r2SCAN-D4/SMD//B3LYP-D4 run on Si-N cleavage reaction in silicon nitride wet etching by aqueous NH2O⁻ (model cluster Si(OH)3-N(SiH3)2), 3 further explicit waters, etchant at 1 mol/L, associative path (remark: this method missed its lab check) finished: Gibbs energy change ΔG for forming the prereaction complex from the separated reactants at 25 °C = -33.2 kJ mol⁻¹, Gibbs free energy of the first transition state (Si-O bond formation) relative to the separated reactants at 25 °C = 10.7 kJ mol⁻¹, relative Gibbs energy of the intermediate adduct (25 °C, separated reactants taken as zero) = -4.0 kJ mol⁻¹, Gibbs free energy of TS2 (Si–N bond cleavage) relative to the separated reactants at 25 °C = 37.8 kJ mol⁻¹, Gibbs free energy change from the separated reactants to the product complex at 25 °C = -42.3 kJ mol⁻¹
ωB97M-V/SMD//B3LYP-D4 run on cleavage of the Hf–O bond of the hafnium silicate cluster model Hf(OH)3-OSi(OH)3 by OH⁻ in water, 3 further explicit waters, etchant at 1 mol/L, hydrolysis (remark: this method missed its lab check; includes the metal's uptake of water; the metal may hold too few waters; forms with a further bridge, which can be much lower, were left out) finished: Gibbs energy change ΔG for forming the prereaction complex from the separated reactants at 25 °C = -89.7 kJ mol⁻¹, free energy barrier to Hf–O bond breaking measured from the isolated reactants at 25 °C = -34.5 kJ mol⁻¹, Gibbs free energy change from the separated reactants to the product complex at 25 °C = -70.7 kJ mol⁻¹
PBE0-D3(BJ)/SMD//B3LYP-D4 run on reaction of HF with Ge(SiH3)2F–SiH3 (model compound for SiGe) that cleaves the Ge–Si linkage in aqueous solution, 3 further explicit waters, etchant at 1 mol/L, associative path (remark: this method missed its lab check) finished: Gibbs energy change ΔG for forming the prereaction complex from the separated reactants at 25 °C = 27.6 kJ mol⁻¹, relative Gibbs energy of the intermediate adduct (25 °C, separated reactants taken as zero) = 41.4 kJ mol⁻¹, ΔG_TS2 (Ge-Si breaking + H transfer, T = 25 °C, relative to the free reactants) = 157.3 kJ mol⁻¹, Gibbs free energy change from the separated reactants to the product complex at 25 °C = 22.4 kJ mol⁻¹
ωB97M-V/C-PCM//B3LYP-D4 run on Ge-Si oxidation reaction of GeF3-SiH3 (a molecular model of SiGe) with aqueous peroxyacetic acid, 3 further explicit waters, etchant at 1 mol/L, multistep oxidation (remark: this method missed its lab check) finished: Gibbs energy change ΔG for forming the prereaction complex from the separated reactants at 25 °C = 18.7 kJ mol⁻¹, Gibbs energy of the first transition state relative to the separated reactants (Si-O forms, Ge-Si breaks and H transfer, 25 °C) = 32.3 kJ/mol, ΔG(intermediate) vs. separated reactants (bond broken, site left vacant, 25 °C) = -49.2 kJ mol⁻¹, Gibbs energy of the second transition state relative to the separated reactants (2 Ge-O bonds form, O-O breaks and 2 H transfers, 25 °C) = 31.0 kJ/mol, Gibbs free energy change from the separated reactants to the product complex at 25 °C = -452.9 kJ mol⁻¹
PBE0-D3(BJ)/SMD//B3LYP-D4 run on Si-N cleavage reaction in silicon nitride wet etching by aqueous HF2⁻ (model cluster Si(NH2)3-N(SiH3)2), 3 further explicit waters, etchant at 1 mol/L, associative path (remark: this method missed its lab check) finished: Gibbs energy change ΔG for forming the prereaction complex from the separated reactants at 25 °C = 18.8 kJ mol⁻¹, Gibbs free energy of the first transition state (Si-F bond formation) relative to the separated reactants at 25 °C = 42.5 kJ mol⁻¹, relative Gibbs energy of the intermediate adduct (25 °C, separated reactants taken as zero) = -7.7 kJ mol⁻¹, ΔG_TS2 (Si-N breaking + H transfer, T = 25 °C, relative to the free reactants) = 73.3 kJ mol⁻¹, Gibbs free energy change from the separated reactants to the product complex at 25 °C = -23.9 kJ mol⁻¹
DLPNO-CCSD(T)/CBS//B3LYP-D4 plus ωB97M-V/SMD solvation run on acid hydrolysis of the Si–Cl bond in SiH3-Cl by aqueous H3O⁺, 3 further explicit waters, etchant at 1 mol/L, associative path (remark: this method missed its lab check; probably too high, as the hydronium must stay beside the bond) finished: Gibbs energy change ΔG for forming the prereaction complex from the separated reactants at 25 °C = 35.7 kJ mol⁻¹, relative Gibbs energy of the intermediate adduct (25 °C, separated reactants taken as zero) = 55.4 kJ mol⁻¹, ΔG_TS2 (Si-Cl breaking + H transfer, T = 25 °C, relative to the free reactants) = 73.0 kJ mol⁻¹, Gibbs free energy change from the separated reactants to the product complex at 25 °C = 52.0 kJ mol⁻¹
r2SCAN-D4/SMD//B3LYP-D4 run on reaction in which OH⁻ cleaves the Hf–N bond of Hf(OH)3-NH2, a model fragment of an oxidised hafnium nitride surface, in an aqueous medium, 3 further explicit waters, etchant at 1 mol/L, hydrolysis (remark: this method missed its lab check; includes the metal's uptake of water; the metal may hold too few waters) finished: Gibbs energy change ΔG for forming the prereaction complex from the separated reactants at 25 °C = -146.0 kJ mol⁻¹, free energy barrier to Hf–N bond breaking measured from the isolated reactants at 25 °C = -102.9 kJ mol⁻¹, Gibbs free energy change from the separated reactants to the product complex at 25 °C = -134.5 kJ mol⁻¹
ωB97M-V/SMD//B3LYP-D4 run on GeCl2(OH)–OGeH3 + H2O (aqueous Ge–O cleavage, GeO2 cluster model), 3 further explicit waters, in pure water, associative path (remark: this method missed its lab check) finished: Gibbs energy change ΔG for forming the prereaction complex from the separated reactants at 25 °C = 16.3 kJ mol⁻¹, Gibbs free energy of the first transition state (Ge-O bond formation) relative to the separated reactants at 25 °C = 27.5 kJ mol⁻¹, free energy of intermediate 1 (adduct) at 25 °C with respect to the separated reactants = 13.8 kJ mol⁻¹, ΔG(separated reactants → TS2) at 25 °C (H transfer) = 27.1 kJ mol⁻¹, relative Gibbs energy of the adduct INT2 (25 °C, separated reactants as zero) = 24.7 kJ mol⁻¹, Int3 adduct free energy vs. free reactants (25 °C) = 16.6 kJ mol⁻¹
ωB97M-V/C-PCM//B3LYP-D4 run on aqueous cleavage of the Si-C bond of Si(OH)3-CH2NH2 (a cluster model of a low-k film, as made or after a plasma) by acid hydrolysis with H3O⁺, 3 further explicit waters, etchant at 1 mol/L, associative path (remark: this method missed its lab check) finished: Gibbs energy change ΔG for forming the prereaction complex from the separated reactants at 25 °C = -51.3 kJ mol⁻¹, Gibbs free energy of the first transition state (Si-O bond formation) relative to the separated reactants at 25 °C = -10.7 kJ mol⁻¹, relative Gibbs energy of the intermediate adduct (25 °C, separated reactants taken as zero) = -10.5 kJ mol⁻¹, G(TS2) − ΣG(isolated reactants) for Si–C breaking with 2 H transfers at 25 °C = 110.9 kJ mol⁻¹, Gibbs free energy change from the separated reactants to the product complex at 25 °C = -161.4 kJ mol⁻¹
LC-ωPBE-D3(BJ)/SMD//B3LYP-D4 run on aqueous cleavage of the Si-O bond of Si(OH)2-O in the ring Si(OH)2O(SiH2O)4 (a cluster model of SiO2) by HF2⁻, 3 further explicit waters, etchant at 1 mol/L, associative path (remark: this method missed its lab check) finished: Gibbs energy change ΔG for forming the prereaction complex from the separated reactants at 25 °C = 7.5 kJ mol⁻¹, Gibbs free energy of the first transition state (Si-F bond formation) relative to the separated reactants at 25 °C = 40.6 kJ mol⁻¹, free energy of intermediate 1 (adduct) at 25 °C with respect to the separated reactants = 22.6 kJ mol⁻¹, relative Gibbs energy of TS2 (2 H transfers, 25 °C, separated reactants = 0) = 53.2 kJ mol⁻¹, relative Gibbs energy of the adduct INT2 (25 °C, separated reactants as zero) = 36.9 kJ mol⁻¹, ΔG(separated reactants → Si-O cleavage TS3) at 25 °C = 45.7 kJ mol⁻¹
ωB97M-V/SMD//B3LYP-D4 run on the aqueous cleavage of the Al-O bond of AlF2(H2O)-OAl(OH)2(H2O) (a cluster model of Al2O3) by F⁻, 3 further explicit waters, etchant at 1 mol/L, a path on which the metal first binds the new group (remark: this method missed its lab check; includes the metal's uptake of water; the metal may hold too few waters; forms with a further bridge, which can be much lower, were left out) finished: Gibbs energy change ΔG for forming the prereaction complex from the separated reactants at 25 °C = -10.3 kJ mol⁻¹, free energy of TS1 (Al–F formation with H transfer) relative to the isolated reactants at 25 °C = 13.4 kJ mol⁻¹, ΔG(separated reactants → intermediate) at 25 °C, with the bond still intact and a new ligand other than water on the metal = -55.1 kJ mol⁻¹, Gibbs free energy of TS2 (Al–O bond cleavage) relative to the separated reactants at 25 °C = -16.6 kJ mol⁻¹, Gibbs free energy change from the separated reactants to the product complex at 25 °C = -31.7 kJ mol⁻¹
ωB97M-V/C-PCM//B3LYP-D4 run on aqueous cleavage of the Si-Si bond of Si(SiH3)(CH3)(OH)-SiH3 (a cluster model of silicon with carbon) by HF2⁻, 3 further explicit waters, etchant at 1 mol/L, associative path (remark: this method missed its lab check) finished: Gibbs energy change ΔG for forming the prereaction complex from the separated reactants at 25 °C = 21.2 kJ mol⁻¹, Gibbs free energy of the first transition state (Si-F bond formation) relative to the separated reactants at 25 °C = 57.2 kJ mol⁻¹, free energy of intermediate 1 (adduct) at 25 °C with respect to the separated reactants = 43.2 kJ mol⁻¹, free energy of the second transition state (Si–Si bond breaking) with respect to the isolated reactants at 25 °C = 65.2 kJ mol⁻¹, second-intermediate free energy referenced to the free reactants (bond broken, entering group bonded to the centre, 25 °C) = 46.0 kJ mol⁻¹, ΔG‡ of TS3 (step with 3 H transfers) with respect to the separated reactants at 25 °C = 50.2 kJ mol⁻¹
DLPNO-CCSD(T)/CBS//B3LYP-D4 plus ωB97M-V/SMD solvation run on the aqueous oxidation of the Si-Si bond of SiH2(SiH3)-SiH3 (a cluster model of silicon) by H2O2 with H3O⁺, 3 further explicit waters, etchant at 1 mol/L, its parts already together, one-step oxidation (remark: this method missed its lab check) finished: Gibbs energy change ΔG for forming the prereaction complex from the separated reactants at 25 °C = 23.6 kJ mol⁻¹, Gibbs energy of the transition state relative to the separated reactants (2 Si-O bonds form, Si-Si breaks, O-O breaks and 2 H transfers, 25 °C) = 125.5 kJ/mol, Gibbs free energy change from the separated reactants to the product complex at 25 °C = -478.8 kJ mol⁻¹
ωB97M-V/SMD//B3LYP-D4 run on the aqueous cleavage of the Si-N bond of SiF-NH at a corner of the cage Si4(NH)6, whose other corners bear H (a cluster model of silicon nitride) by F⁻, 3 further explicit waters, etchant at 1 mol/L, associative path (remark: this method missed its lab check) finished: Gibbs energy change ΔG for forming the prereaction complex from the separated reactants at 25 °C = 27.5 kJ mol⁻¹, Gibbs free energy of the first transition state (Si-F bond formation) relative to the separated reactants at 25 °C = 59.1 kJ mol⁻¹, free energy of intermediate 1 (adduct) at 25 °C with respect to the separated reactants = 25.6 kJ mol⁻¹, ΔG(separated reactants → TS2) at 25 °C (H transfer) = 45.4 kJ mol⁻¹, relative Gibbs energy of the adduct INT2 (25 °C, separated reactants as zero) = 39.2 kJ mol⁻¹, Gibbs free energy change from the separated reactants to the product complex at 25 °C = -64.9 kJ mol⁻¹
LC-ωPBE-D3(BJ)/SMD//B3LYP-D4 run on aqueous Ge(OH)2F-SiH3 + HF2⁻ reaction (Ge–Si cleavage, SiGe cluster model), 3 further explicit waters, etchant at 1 mol/L, associative path (remark: this method missed its lab check) finished: Gibbs energy change ΔG for forming the prereaction complex from the separated reactants at 25 °C = 22.5 kJ mol⁻¹, free energy of TS1 (Ge–F formation with H transfer) relative to the isolated reactants at 25 °C = 29.2 kJ mol⁻¹, free energy of intermediate 1 (adduct) at 25 °C with respect to the separated reactants = 12.2 kJ mol⁻¹, ΔG(separated reactants → TS2) for Ge–F bond formation with transfer of H at 25 °C = 70.9 kJ mol⁻¹, relative Gibbs energy of the adduct INT2 (25 °C, separated reactants as zero) = 38.2 kJ mol⁻¹, ΔG(separated reactants → Ge-Si cleavage TS3) at 25 °C = 173.9 kJ mol⁻¹
r2SCAN-D4/SMD//B3LYP-D4 run on the aqueous cleavage of the Sb-O bond of Sb(OH)2-OSb(OH)2 (a cluster model of the native oxide of a III-V compound of Sb) by HF with H3O⁺, 3 further explicit waters, etchant at 1 mol/L, its parts already together, associative path (remark: this method missed its lab check) finished: Gibbs energy change ΔG for forming the prereaction complex from the separated reactants at 25 °C = 2.3 kJ mol⁻¹, free energy of intermediate 1 (adduct) at 25 °C with respect to the separated reactants = -21.5 kJ mol⁻¹, relative Gibbs energy of the adduct INT2 (25 °C, separated reactants as zero) = -11.5 kJ mol⁻¹, Gibbs free energy change from the separated reactants to the product complex at 25 °C = -20.0 kJ mol⁻¹
LC-ωPBE-D3(BJ)/SMD//B3LYP-D4 run on the aqueous cleavage of the Si-O bond of Si(OH)2F-OSi(OH)3 (a cluster model of SiO2) by HF with H3O⁺, 3 further explicit waters, etchant at 1 mol/L, its parts already together, associative path (remark: this method missed its lab check) finished: Gibbs energy change ΔG for forming the prereaction complex from the separated reactants at 25 °C = 28.5 kJ mol⁻¹, free energy of TS1 (Si–F formation with H transfer) relative to the isolated reactants at 25 °C = 43.2 kJ mol⁻¹, free energy of intermediate 1 (adduct) at 25 °C with respect to the separated reactants = 32.5 kJ mol⁻¹, ΔG(separated reactants → TS2) at 25 °C (H transfer) = 35.2 kJ mol⁻¹, relative Gibbs energy of the adduct INT2 (25 °C, separated reactants as zero) = 33.8 kJ mol⁻¹, ΔG(separated reactants → Si-O cleavage TS3) at 25 °C = 44.5 kJ mol⁻¹
r2SCAN-D4/SMD//B3LYP-D4 run on oxidation of the Ge–Si bond in the SiGe cluster model Ge(SiH3)(OH)2-SiH3 by Br2 in aqueous solution, 3 further explicit waters, etchant at 1 mol/L, one-step oxidation (remark: this method missed its lab check) finished: Gibbs energy change ΔG for forming the prereaction complex from the separated reactants at 25 °C = 19.2 kJ mol⁻¹, relative free energy of the TS (Ge-Si and Br-Br cleavage with Ge-Br and Si-Br formation, separated reactants = 0, 25 °C) = 47.1 kJ mol⁻¹, Gibbs free energy change from the separated reactants to the product complex at 25 °C = -285.7 kJ mol⁻¹
r2SCAN-D4/SMD//B3LYP-D4 run on Si-Ge oxidation reaction of SiHF2-GeH3 (a molecular model of SiGe) with aqueous peroxyacetic acid, 3 further explicit waters, etchant at 1 mol/L, multistep oxidation (remark: this method missed its lab check) finished: Gibbs energy change ΔG for forming the prereaction complex from the separated reactants at 25 °C = 24.5 kJ mol⁻¹, free energy of TS1 (Si–O formation with H transfer) relative to the isolated reactants at 25 °C = 22.2 kJ mol⁻¹, relative Gibbs energy of the intermediate adduct (25 °C, separated reactants taken as zero) = 17.5 kJ mol⁻¹, G_rel of TS2 (Ge–O formation, Si–Ge and O–O scission, H-transfer, 25 °C, zero at isolated reactants) = 11.1 kJ mol⁻¹, Gibbs free energy change from the separated reactants to the product complex at 25 °C = -445.6 kJ mol⁻¹
LC-ωPBE-D3(BJ)/SMD//B3LYP-D4 run on the aqueous cleavage of the Si-N bond of Si(NH2)3-NHBH2 (a cluster model of SiBN) by HF, 3 further explicit waters, etchant at 1 mol/L, associative path (remark: this method missed its lab check) finished: Gibbs energy change ΔG for forming the prereaction complex from the separated reactants at 25 °C = -2.6 kJ mol⁻¹, Gibbs free energy of the first transition state (Si-F bond formation) relative to the separated reactants at 25 °C = 5.3 kJ mol⁻¹, free energy of intermediate 1 (adduct) at 25 °C with respect to the separated reactants = -47.5 kJ mol⁻¹, Gibbs free energy of TS2 (Si–O bond formation and 2 H transfers) relative to the separated reactants at 25 °C = 24.6 kJ mol⁻¹, relative Gibbs energy of the adduct INT2 (25 °C, separated reactants as zero) = -58.6 kJ mol⁻¹, relative Gibbs energy of transition state 3 (Si-N cleavage and 2 H transfers, separated reactants = 0, 25 °C) = 32.5 kJ mol⁻¹
ωB97M-V/C-PCM//B3LYP-D4 run on reaction of [B(OH)3-OH]⁻ with HF in water that breaks the B-O bond of the anion, 3 further explicit waters, etchant at 1 mol/L, dissociative path (remark: this method missed its lab check) finished: Gibbs energy change ΔG for forming the prereaction complex from the separated reactants at 25 °C = -11.2 kJ mol⁻¹, Gibbs energy of the first transition state relative to the separated reactants (B-O breaks, 25 °C) = -9.5 kJ/mol, ΔG(intermediate) vs. separated reactants (bond broken, site left vacant, 25 °C) = -45.8 kJ mol⁻¹, Gibbs free energy of TS2 (B–F bond formation) relative to the separated reactants at 25 °C = -14.7 kJ mol⁻¹, Gibbs free energy change from the separated reactants to the product complex at 25 °C = -45.5 kJ mol⁻¹
r2SCAN-D4/SMD//B3LYP-D4 run on aqueous acid attack by H3O⁺ on cluster-modeled SiCN (Si(OH)3-NHCH3) with hydrolytic Si-N bond rupture, 3 further explicit waters, etchant at 1 mol/L, associative path (remark: this method missed its lab check) finished: Gibbs energy change ΔG for forming the prereaction complex from the separated reactants at 25 °C = -24.6 kJ mol⁻¹, Gibbs free energy of the first transition state (Si-O bond formation) relative to the separated reactants at 25 °C = -11.2 kJ mol⁻¹, relative Gibbs energy of the intermediate adduct (25 °C, separated reactants taken as zero) = -22.4 kJ mol⁻¹, ΔG_TS2 (Si-N breaking + H transfer, T = 25 °C, relative to the free reactants) = 6.4 kJ mol⁻¹, Gibbs free energy change from the separated reactants to the product complex at 25 °C = -90.6 kJ mol⁻¹
r2SCAN-D4/SMD//B3LYP-D4 run on aqueous cleavage of the Si-O bond of SiF-O at a corner of the cage Si4O6, whose other corners bear H (a cluster model of SiO2) by water, 3 further explicit waters, in pure water, associative path (remark: this method missed its lab check) finished: Gibbs energy change ΔG for forming the prereaction complex from the separated reactants at 25 °C = 20.6 kJ mol⁻¹, Gibbs free energy of the first transition state (Si-O bond formation) relative to the separated reactants at 25 °C = 28.6 kJ mol⁻¹, free energy of intermediate 1 (adduct) at 25 °C with respect to the separated reactants = 8.6 kJ mol⁻¹, ΔG(separated reactants → TS2) at 25 °C (H transfer) = 14.0 kJ mol⁻¹, relative Gibbs energy of the adduct INT2 (25 °C, separated reactants as zero) = 11.4 kJ mol⁻¹, Gibbs free energy change from the separated reactants to the product complex at 25 °C = -76.4 kJ mol⁻¹
ωB97M-V/C-PCM//B3LYP-D4 run on H3O⁺-assisted hydrolysis of the Zr–N bond of ZrF3-NHZr(OH)3 (a model cluster for the oxidized zirconium nitride surface) in water, 3 further explicit waters, etchant at 1 mol/L, hydrolysis (remark: this method missed its lab check; includes the metal's uptake of water; the metal may hold too few waters; forms with a further bridge, which can be much lower, were left out) finished: Gibbs energy change ΔG for forming the prereaction complex from the separated reactants at 25 °C = -182.4 kJ mol⁻¹, free energy barrier to Zr–N bond breaking measured from the isolated reactants at 25 °C = -126.7 kJ mol⁻¹, Gibbs free energy change from the separated reactants to the product complex at 25 °C = -262.0 kJ mol⁻¹
r2SCAN-D4/SMD//B3LYP-D4 run on the aqueous cleavage of the Si-O bond of SiH-O at a corner of the cage Si4O6, whose other corners bear H (a cluster model of hydrogen silsesquioxane) by H3PO4, 3 further explicit waters, etchant at 1 mol/L, associative path (remark: this method missed its lab check) finished: Gibbs energy change ΔG for forming the prereaction complex from the separated reactants at 25 °C = 27.4 kJ mol⁻¹, relative Gibbs energy of the intermediate adduct (25 °C, separated reactants taken as zero) = 34.3 kJ mol⁻¹, ΔG(TS2, Si–O cleavage + 2 H transfers) vs. separated reactants at 25 °C = 33.1 kJ mol⁻¹, Gibbs free energy change from the separated reactants to the product complex at 25 °C = -64.9 kJ mol⁻¹
PBE0-D3(BJ)/SMD//B3LYP-D4 run on reaction of HF with InCl2(H2O)–SbH2 (model compound for InSb) that cleaves the In–Sb linkage in aqueous solution, 3 further explicit waters, etchant at 1 mol/L, a path on which the metal first binds the new group (remark: this method missed its lab check; includes the metal's uptake of water; the metal may hold too few waters) finished: Gibbs energy change ΔG for forming the prereaction complex from the separated reactants at 25 °C = 6.0 kJ mol⁻¹, Gibbs free energy of the first transition state (In-F bond formation) relative to the separated reactants at 25 °C = 30.7 kJ mol⁻¹, relative Gibbs energy of intermediate 1 (bond intact, new group other than H2O on the metal center, 25 °C, separated reactants = 0) = 11.0 kJ mol⁻¹, ΔG(separated reactants → TS2) at 25 °C (H transfer) = 95.5 kJ mol⁻¹, free energy of intermediate 2, with the bond unbroken and a new non-aqua ligand on the metal centre, relative to the isolated reactants at 25 °C = 63.8 kJ mol⁻¹, Gibbs free energy change from the separated reactants to the product complex at 25 °C = 62.0 kJ mol⁻¹
PBE0-D3(BJ)/SMD//B3LYP-D4 run on aqueous Si-N bond scission in Si(NH2)(OH)2-N(SiH3)2 (a cluster representing silicon nitride) by HF in the presence of H3O⁺, 3 further explicit waters, etchant at 1 mol/L, its parts already together, associative path (remark: this method missed its lab check) finished: Gibbs energy change ΔG for forming the prereaction complex from the separated reactants at 25 °C = -19.3 kJ mol⁻¹, free energy of TS1 (Si–F formation with H transfer) relative to the isolated reactants at 25 °C = -1.2 kJ mol⁻¹, free energy of intermediate 1 (adduct) at 25 °C with respect to the separated reactants = -38.6 kJ mol⁻¹, ΔG(separated reactants → TS2) at 25 °C (H transfer) = -15.0 kJ mol⁻¹, relative Gibbs energy of the adduct INT2 (25 °C, separated reactants as zero) = -43.1 kJ mol⁻¹, ΔG(separated reactants → Si-N cleavage TS3) at 25 °C = -28.7 kJ mol⁻¹
LC-ωPBE-D3(BJ)/SMD//B3LYP-D4 run on the aqueous cleavage of the Si-O bond of Si(OSiH3)2F-OSiH3 (a cluster model of SiO2) by HF, 3 further explicit waters, etchant at 1 mol/L, associative path (remark: this method missed its lab check) finished: Gibbs energy change ΔG for forming the prereaction complex from the separated reactants at 25 °C = 30.9 kJ mol⁻¹, free energy of TS1 (Si–F formation with H transfer) relative to the isolated reactants at 25 °C = 39.6 kJ mol⁻¹, relative Gibbs energy of the intermediate adduct (25 °C, separated reactants taken as zero) = 33.7 kJ mol⁻¹, ΔG_TS2 (Si-O breaking + H transfer, T = 25 °C, relative to the free reactants) = 48.9 kJ mol⁻¹, Gibbs free energy change from the separated reactants to the product complex at 25 °C = 30.8 kJ mol⁻¹
PBE0-D3(BJ)/SMD//B3LYP-D4 run on the aqueous cleavage of the In-N bond of [In(OH)3-NH2]⁻ (a cluster model of InN in an alkali) by HCl, 3 further explicit waters, etchant at 1 mol/L, its parts already together, a path on which the metal first binds the new group (remark: this method missed its lab check; includes the metal's uptake of water; the metal may hold too few waters) finished: Gibbs energy change ΔG for forming the prereaction complex from the separated reactants at 25 °C = -116.8 kJ mol⁻¹, Gibbs free energy of the first transition state (In-Cl bond formation) relative to the separated reactants at 25 °C = -104.1 kJ mol⁻¹, ΔG(separated reactants → intermediate) at 25 °C, with the bond still intact and a new ligand other than water on the metal = -132.1 kJ mol⁻¹, Gibbs free energy of TS2 (In–N bond cleavage) relative to the separated reactants at 25 °C = -97.8 kJ mol⁻¹, Gibbs free energy change from the separated reactants to the product complex at 25 °C = -112.3 kJ mol⁻¹
ωB97M-V/C-PCM//B3LYP-D4 run on the aqueous cleavage of the B-O bond of B(OH)2-OSi(OH)3 (a cluster model of borosilicate glass) by HF2⁻, 3 further explicit waters, etchant at 1 mol/L, associative path (remark: this method missed its lab check) finished: Gibbs energy change ΔG for forming the prereaction complex from the separated reactants at 25 °C = -1.4 kJ mol⁻¹, free energy of TS1 (B–F formation with H transfer) relative to the isolated reactants at 25 °C = 36.3 kJ mol⁻¹, free energy of intermediate 1 (adduct) at 25 °C with respect to the separated reactants = 6.2 kJ mol⁻¹, ΔG(separated reactants → TS2) at 25 °C (H transfer) = 16.3 kJ mol⁻¹, relative Gibbs energy of the adduct INT2 (25 °C, separated reactants as zero) = 6.5 kJ mol⁻¹, ΔG(isolated reactants → TS3) at 25 °C with B-O bond breaking and H transfer in TS3 = 31.5 kJ mol⁻¹
LC-ωPBE-D3(BJ)/SMD//B3LYP-D4 run on aqueous cleavage of the Si-O bond of Si(OSiH3)2(SiH3)-OSiH3 (a cluster model of silicon's native oxide) by water (helped by H3PO4), 3 further explicit waters, etchant at 1 mol/L, direct path with no adduct (remark: this method missed its lab check) finished: Gibbs energy change ΔG for forming the prereaction complex from the separated reactants at 25 °C = 31.5 kJ mol⁻¹, Gibbs free energy of the transition state (Si–O formation, Si–O cleavage and 3 H transfers) relative to the separated reactants at 25 °C = 90.3 kJ mol⁻¹, Gibbs free energy change from the separated reactants to the product complex at 25 °C = 33.7 kJ mol⁻¹
ωB97M-V/C-PCM//B3LYP-D4 run on aqueous acid attack by H3O⁺ on cluster-modeled SiO2 (Si(OSiH3)(OH)2-OSiH3) with hydrolytic Si-O bond rupture, 3 further explicit waters, etchant at 1 mol/L, associative path (remark: this method missed its lab check; probably too high, as the hydronium must stay beside the bond) finished: Gibbs energy change ΔG for forming the prereaction complex from the separated reactants at 25 °C = 34.8 kJ mol⁻¹, Gibbs free energy of the first transition state (Si-O bond formation) relative to the separated reactants at 25 °C = 90.3 kJ mol⁻¹, free energy of intermediate 1 (adduct) at 25 °C with respect to the separated reactants = 90.4 kJ mol⁻¹, ΔG(separated reactants → TS2) at 25 °C (H transfer) = 90.9 kJ mol⁻¹, relative Gibbs energy of the adduct INT2 (25 °C, separated reactants as zero) = 80.2 kJ mol⁻¹, ΔG(isolated reactants → TS3) at 25 °C with Si-O bond breaking and H transfer in TS3 = 87.1 kJ mol⁻¹